Calculated properties

When tetragonal Ga1 In1 S2 [I4/mcm] is calculated with PET-OMAD-S (machine-learned potential), the elastic constant C44 is 23.04 GPa, the Poisson's ratio (Hill average) is 0.221, the longitudinal speed of sound in a polycrystal is 3.883 km/s, the transverse speed of sound in a polycrystal is 2.323 km/s and the elastic Debye temperature is 272.5 K.
When SnPbSi6 [P-42m] is calculated with GFN1-xTB (tight binding), the elastic constant C44 is 33.16 GPa, the Poisson's ratio (Hill average) is 0.326, the longitudinal speed of sound in a polycrystal is 5.212 km/s, the transverse speed of sound in a polycrystal is 2.650 km/s and the elastic Debye temperature is 301.7 K.
When tetragonal Ba3 Co1 N2 O1 [P4/mmm] is calculated with SevenNet-0 (machine-learned potential), the elastic constant C44 is 13.82 GPa, the Poisson's ratio (Hill average) is 0.330, the longitudinal speed of sound in a polycrystal is 3.630 km/s, the transverse speed of sound in a polycrystal is 1.828 km/s and the elastic Debye temperature is 217.7 K.
When tetragonal In4 N5 Y1 [I-4m2] is calculated with PET-MAD-S 1.6 (machine-learned potential), the elastic constant C44 is 65.76 GPa, the Poisson's ratio (Hill average) is 0.341, the longitudinal speed of sound in a polycrystal is 5.495 km/s, the transverse speed of sound in a polycrystal is 2.702 km/s and the elastic Debye temperature is 357.4 K.
We ran PET-MAD-S 1.6 (machine-learned potential) on LaBN2 [R-3m] and found that its elastic constant C44 is 9.53 GPa and its Poisson's ratio (Hill average) is 0.384.
We ran PET-MAD-S 1.6 (machine-learned potential) on Nb5Mo [P4/mmm] and found that its elastic constant C44 is 12.33 GPa, its Poisson's ratio (Hill average) is 0.405, its longitudinal speed of sound in a polycrystal is 4.176 km/s, its transverse speed of sound in a polycrystal is 1.671 km/s and its elastic Debye temperature is 215.9 K.
We ran DFT (PBEsol) on cubic I1 O1 Rb3 [Pm-3m] and found that its elastic constant C44 is 9.75 GPa, its Poisson's ratio (Hill average) is 0.235, its longitudinal speed of sound in a polycrystal is 2.944 km/s, its transverse speed of sound in a polycrystal is 1.732 km/s and its elastic Debye temperature is 176.6 K.
When LiIn2SbTe2 [I-4m2] is calculated with PET-OMAD-S (machine-learned potential), the elastic constant C44 is 15.95 GPa, the Poisson's ratio (Hill average) is 0.288, the longitudinal speed of sound in a polycrystal is 3.013 km/s, the transverse speed of sound in a polycrystal is 1.643 km/s and the elastic Debye temperature is 169.9 K.